Calculated properties

cubic indium phosphide (space group F-43m, No. 216), vacancy–Mg defect pair (V_P–Mg_In), charge +1, spin 1/2, about C3v symmetry, nucleus: In with 3 P at 2.52 Å, with the most spin, mean of 3 alike; DD-PBE0 on HSE06 geometries (remark: this charge is never the stable one; the isotropic part lacks core polarization); Fermi contact hyperfine parameter a of ¹¹⁵In 197 MHz; ¹¹⁵In anisotropic HF coupling A_aniso (A∥ = A_iso + 2A_aniso) 49.5 MHz
rutile tin dioxide, N–In defect pair (N_O–In_Sn), charge +3, spin 1/2, about C1 symmetry, nucleus: In with 4 O at 1.97 to 2.23 Å and 1 N at 2.29 Å, part of the defect, 2.29 Å from the atom with the most spin; r2SCAN on HSE06 geometries (remark: the isotropic part lacks core polarization); Fermi contact hyperfine parameter a of ¹¹⁵In 59.4 MHz; ¹¹⁵In anisotropic HF coupling A_aniso (A∥ = A_iso + 2A_aniso) 18.6 MHz
InGaZnO4 (space group P2/m), Ga on Zn's site next to Li on Zn's site, Ga and Zn ordered in rows, charge +1, spin 1/2, about C1 symmetry, nucleus: In with 6 O at 2.15 to 2.26 Å, 3.11 Å from the atom with the most spin; PBEsol on HSE06 geometries (remark: the isotropic part lacks core polarization); Fermi contact hyperfine parameter a of ¹¹⁵In -19.6 MHz; ¹¹⁵In anisotropic HF coupling A_aniso (A∥ = A_iso + 2A_aniso) -0.33 MHz
wurtzite gallium nitride, In–Be defect pair (In_Ga–Be_Ga), charge 0, spin 1/2, about C1 symmetry, nucleus: In with 4 N at 2.10 to 2.12 Å, part of the defect, 3.82 Å from the atom with the most spin; DD-PBE0 on HSE06 geometries (remark: the isotropic part lacks core polarization); Fermi contact hyperfine parameter a of ¹¹⁵In -3.75 MHz; ¹¹⁵In anisotropic HF coupling A_aniso (A∥ = A_iso + 2A_aniso) 0.31 MHz
cubic indium oxide, Zn–Sn defect pair (Zn_In–Sn_In), charge +1, spin 1/2, on the In site with 6 O at a mean 2.19 Å and the In site with 6 O at a mean 2.19 Å, about C1 symmetry, nucleus: In with 6 O at 2.12 to 2.29 Å, 4.79 Å from the atom with the most spin; DD-PBE0 on HSE06 geometries (remark: a lower, rearranged state exists; the isotropic part lacks core polarization); Fermi contact hyperfine parameter a of ¹¹⁵In -43.7 MHz; ¹¹⁵In anisotropic HF coupling A_aniso (A∥ = A_iso + 2A_aniso) 1.58 MHz
monoclinic ZrO2 (space group P21/c), In on Zr's site, charge 0, spin 1/2, about C1 symmetry, nucleus: In with 6 O at 2.10 to 2.36 Å, part of the defect, 2.5 Å from the atom with the most spin; PBEsol on HSE06 geometries (remark: a lower, rearranged state exists; the isotropic part lacks core polarization); Fermi contact hyperfine parameter a of ¹¹⁵In -76.2 MHz; ¹¹⁵In anisotropic HF coupling A_aniso (A∥ = A_iso + 2A_aniso) 2.34 MHz